crystal, space group, case, theory, remark, result
"amorphous MoO3 surface bearing 4.1 OH groups per square nanometer, a model of the native oxide on Mo metal", -, "reaction OH* + aniline → NHPh* + H2O, surface cell area 1.46 nm²", optB88-vdW//r²SCAN+rVV10, r2SCAN+rVV10 missed its lab check on barriers; one patch of a glass that a learned potential made, E_TS relative to the separated reactants 0.29 eV
gaseous Zn(NHMe), -, name: (methylamido)zinc, PBE0-D3(BJ)//ωB97X-D3(BJ), not checked against measurements, vertical ionisation energy (VIE) 7.69 eV; vertical electron affinity EA_v 1.03 eV; adiabatic electron affinity (AEA) 1.18 eV; VDE of the anion 1.36 eV
Si/IrAl(110) (Al–Ir-terminated surface), -, lowest-energy site at a coverage of 2.0 Si/nm², BEEF-vdW on rescaled rev-vdW-DF2 geometries, the same calculation in rev-vdW-DF2 missed its lab check on pure metals, "adsorption energy (Si taken from solid Si, negative if exothermic) -0.31 eV"
"o-HfO2 (Pca2₁, polar) with 1.56% of O sites vacant and uncompensated", -, "(111) film at +2% biaxial strain, Hf32O63 cell, lowest unconstrained path found for polarization reversal in 32 formula units", r²SCAN+rVV10, not checked against measurements; the saddle is unconfirmed; may be too low; a path that begins at a vacancy wasn't tried, barrier height for polarization switching 25.4 meV per formula unit
aqueous equilibrium [Ce(H2O)8]³⁺ + C6H5O7³⁻ ⇌ [Ce(C6H5O7)(H2O)6] + 2 H2O, -, "ligand, in any protonation state: citrate", ωB97M-V/SMD//B3LYP-D4 with no outer waters, this method missed its lab check; the method's mean absolute error on like measurements is 8.1 log units, common logarithm of the equilibrium binding constant at 25 °C 19.8; standard Gibbs energy of reaction (Δ_rG°) at 25 °C -113.0 kJ mol⁻¹
"Si-doped t-Hf0.5Zr0.5O2 (P42/nmc, 6.25% Si on cation sites)", -, "on a (111) polar-phase template at -2% epitaxial strain, in its own energetically favored orientation, one Hf15Zr15Si2O64 quasirandom configuration", HSE06 on r²SCAN+rVV10 geometries, "not checked against measurements; the tetragonal cell is distorted, and is tetragonal only on average", calculated band-gap energy (counting any defect levels) 5.84 eV
"W(110), with half a layer of O in threefold hollows (2×1)", -, "reaction Hf(NMe2)4 → C8H23HfN4* + H* (by C-H scission, on the surface's metal atoms; Hf(NMe2)4 = tetrakis(dimethylamido)hafnium), 1.13 nm² cell", rev-vdW-DF2//r²SCAN+rVV10, r2SCAN+rVV10 missed its lab check on barriers; the adsorbed molecule has a nearly broken bond, activation barrier relative to the adsorbed state 0.56 eV
C2H4* → CH2CH* + H* on Ru(10-11), -, -, rev-vdW-DF2, not checked against measurements, reaction energy with each species adsorbed separately -0.28 eV
Ni2LaSi, "R-3m, No. 166", -, r²SCAN+SOC, not checked against measurements, ballistic conductance per unit area across the (0001) plane 0.366 ×10¹⁵ S/m²; ballistic conductance per unit area across the (10-10) plane 0.733 ×10¹⁵ S/m²; ballistic conductance per unit area across the (11-20) plane 0.716 ×10¹⁵ S/m²; ballistic conductance per unit area across the (10-11) plane 0.732 ×10¹⁵ S/m²; orientation-averaged ballistic conductance per unit area 0.634 ×10¹⁵ S/m²
TiBr4 on Si(100)-(2×1) with each dimer atom capped by a single Cl, -, "undissociated, 0.85 molecules/nm²", RPBE-D3//r²SCAN+rVV10, not checked against measurements, adsorption energy E_ads (negative = exothermic) -0.34 eV
amorphous indium gallium zinc oxide with an atomic ratio of In:Ga:Zn = 10:1:1, -, "O atom (bonded to 3 In and 1 Zn; 2.99 Å from the defect) at an O vacancy holding one H (charge -1; as H on metal; the missing O was bonded to 3 In; nearest metals Ga at 1.6 Å, In at 2.1 Å, In at 2.1 Å, In at 2.2 Å and In at 3.9 Å)", DFT-r2SCAN, "not checked against measurements; a learned potential made the glass; it may ionize in a larger cell; metals trap two of the electrons, and in HSE06 such forms are almost never as stable as charge +1; without the cell's charged background, about 0.2 eV higher per unit of positive charge; with the core hole its sign may differ", initial-state oxygen 1s core-electron binding energy minus its mean value in the film without defects 0.11 eV; initial-state oxygen 1s core-electron binding energy minus that of the same atom without the defect 0.11 eV
Co, P63/mmc, "interstitial B, ferromagnetic, most stable site, B next to 6 Co, B taken from B2H6 with release of H2", r²SCAN on rescaled RPBE geometries, the same calculation in RPBE missed its lab check on heats of solution; this functional tends to overestimate metals' moments, energy of solution ΔE_sol (ZPE not included) 1.04 eV; ZPE-corrected solution energy (ZPE from RPBE) 0.72 eV